Calculated properties

The (100) surface of PdAl3 (Pnma) (6.7 Å film) was studied in r²SCAN, where its nearest-neighbor distance averaged over all atoms equals 2.498 Å, its film thickness measured between the outermost atomic centers equals 5.736 Å and its shortest interatomic distance equals 2.479 Å.
Within LDA, a (100) film of MgLa2Ga2 (about 8 Å thick (on the ordered crystal's own axes), with Sn for the outermost Ga) is found to have a DOS near E$_F$ (about ±0.2 eV) of 0.896 states/eV per atom.
Hg$_3$S$_2$Se(11-20) surface (No. 156) (4.2 Å film) was studied in PET-OMat-S+D3(BJ) (machine-learned potential), where its surface energy γ equals 0.28 J/m^2.
HfRhCuZn (No. 22) was studied in PBEsol, where its cell volume per atom equals 14.7 Å³/atom.
Within HSE06, V3Ru (Fm-3m) (remark: doubtful: it includes the strain energy of another functional's geometry) is found to have a formation enthalpy of -0.39 eV atom⁻¹.
Ta at the Ca position (site 2 of 3) in breyite (calcium metasilicate) (1 in 6) was studied in r²SCAN (remark: doubtful: two programs disagree under PBEsol), where its largest single-site spin moment (m$_{max}$) equals 1.808 μB.
Ti substituting for Ca in CaNiAsN (P4/nmm) (1 in 8) was studied in PBEsol, where its DOS near E$_F$ (about ±0.4 eV) equals 0.370 states/eV per atom.
Within PBEsol, IrSbP(010) surface (No. 14) (6.2 Å film) is found to have an ionization potential (IP) of 5.04 eV.
Ga$_4$AlAs$_5$ (No. 8) was studied in r²SCAN, where its harmonic average of the effective mass of holes over crystal directions equals 0.150 m_e.
Within r²SCAN, In at the Si position in MgZnSiO$_4$ (No. 12) (1 in 4) is found to have a calculated widest gap in the density of states around E$_F$ of 2.911 eV and a calculated electronic gap between occupied and empty levels of 0.000 eV.
Within PET-OMat-S+D3(BJ) (machine-learned potential), Hf2ZrS4Se2 (Cm) is found to have a lowest optical phonon frequency at Γ (imaginary shown as negative) of 54.93 cm-1.
Within PBEsol, S at the Te position in Na$_3$TeF (No. 221) (1 in 8) is found to have a strong-absorption edge at α = 10 × 10⁴ cm⁻¹ of 3.281 eV, an optical reflectance for 589 nm light of 15.98 %, an index of refraction n for 589 nm light of 2.332 and an extinction coefficient k at 589 nm of 0.004.
Ti$_5$In$_4$(110) surface (No. 139) (14.3 Å film) was studied in r²SCAN, where its E$_{vac}$ − E$_F$ equals 4.51 eV.
Within r²SCAN, Sn at the Ge position in Zr$_4$Co$_7$Ge$_6$ (No. 229) (1 in 12) is found to have a DOS near E$_F$ (about ±0.4 eV) of 0.539 states/eV per atom.
Within SevenNet-0 (machine-learned potential), Cr2FeAl (F-43m) (remark: without LO-TO splitting) is found to have an ω$_{max}$(Γ) of 309 cm-1.
Ba2Pd6SiAs (R-3m) was studied in r²SCAN+SOC, where its DOS near E$_F$ (about ±0.2 eV) equals 0.405 states/eV per atom.
Within LDA, neutral Sr on the Mg site (5-fold site) in Sr$_2$Mg$_3$GaSn$_4$ (No. 115) (30-atom cell) is found to have a DOS near E$_F$ (about ±0.4 eV) of 0.307 states/eV per atom.
Within r²SCAN-L, a neutral Sc-site vacancy (next to 1 Ga, 7 Ru and 6 Sc) in Sc$_4$Ru$_3$Ga (No. 166) (32-atom cell) is found to have a DOS near E$_F$ (about ±0.4 eV) of 0.537 states/eV per atom.
Within EAM (force field), the (010) surface of Ta6W5Mo (Immm) (20.4 Å film) is found to have a surface energy γ of 2.25 J/m^2.
A neutral Co-site vacancy (next to 4 Co and 8 Pt) in Co$_3$Pt$_5$ (No. 65) (32-atom cell, Co-rich) was studied in MACE-MPA-0 (machine-learned potential), where its ΔE$_f$ equals 1.43 eV.
Within r²SCAN, a neutral Pt vacancy (site 5 of 5) in RuPt14Pd (P4/mmm) (32-atom cell) is found to have a mean outward displacement of first-shell atoms from the defect site of -0.068 Å and a maximum displacement of a host atom from its unrelaxed position of 0.104 Å.
Hg2Al5In3Sb8Te2 (Pm) was studied in N12, where its calculated VBM–CBM gap equals 0.38 eV.
The (101) surface of MoPt3Cu2 (P4/mmm) (5.3 Å film) was studied in HSE06, where its E$_{vac}$ − E$_F$ equals 5.28 eV.
Within HSE06, Ca$_2$Au$_2$Zn(100) surface (No. 127) (11.0 Å film) is found to have an E$_{vac}$ − E$_F$ of 2.79 eV.
La$_6$AgAuO$_{12}$ (No. 12) was studied in r²SCAN, where its strong-absorption edge at α = 10 × 10⁴ cm⁻¹ equals 2.588 eV, its optical reflectance for 589 nm light equals 18.84 %, its index of refraction n for 589 nm light equals 2.517, its extinction coefficient k at 589 nm equals 0.194, its index of refraction n for 193 nm light equals 2.345 and its extinction coefficient k at 193 nm equals 1.000.
IrRhZnSi(110) surface (No. 216) (4.2 Å film) was studied in r²SCAN, where its E$_{vac}$ − E$_F$ equals 4.94 eV.
Within PBEsol+DMFT, PrNiGe$_2$(001) surface (No. 63) (4.2 Å film) (remark: 4f levels left out) is found to have a calculated VBM–CBM gap of 0.00 eV.
Within r²SCAN-L, SrCaNF(11-20) surface (No. 160) (10.8 Å film) is found to have an ionization potential (IP) of 2.64 eV.
Within r²SCAN+D4, a neutral N interstitial in Ca2Mg3Zn (P63/mmc) (36-atom cell, from the pure elements) is found to have a ΔE$_f$ of -1.19 eV.
Ba$_5$Ga(110) surface (No. 123) (8.8 Å film) was studied in r²SCAN+SOC, where its DOS near E$_F$ (about ±0.2 eV) equals 1.473 states/eV per atom.
Within r²SCAN+D3(BJ), a neutral Ga-site vacancy (site 3 of 3) in In$_5$Ga$_3$P$_4$As$_4$ (No. 8) (32-atom cell) (remark: doubtful: the moment doesn't fit the electron count, so bands are partly filled on this k-mesh) is found to have a cell spin magnetic moment of 1.112 μB and a largest single-site spin moment (m$_{max}$) of 0.199 μB.
Sb at the Te position in Sn$_3$S$_3$Se$_2$Te (No. 1) (1 in 4) was studied in LDA (remark: doubtful: it includes the strain energy of another functional's geometry), where its ΔE$_{sub}$ equals 0.56 eV.